DFT results

| Formula | System | Theory | Si–N(leaving group) distance [Å] | Modulus of the imaginary frequency ωi [1/cm] | Forming Si–O bond distance [Å] | Bond angle between the attacking and departing groups [degrees] |
|---|---|---|---|---|---|---|
| first transition state in the aqueous cleavage of the Si-N bond of Si(NHSiH3)2(OH)-NHSiH3 (a cluster model of silicon nitride) by water (helped by H2PO4⁻) | 3 further explicit waters, etchant at 1 mol/L, associative path; at this point: Si-O forms | B3LYP-D4/C-PCM | 1.825 | 84 | 2.462 | 79 |